Simulation summary

Q: What does r²SCAN give for MgIrH4 (P4/mmm) (remark: the magnetic order is undecided)?
A: The net moment is 0.09 μB/atom.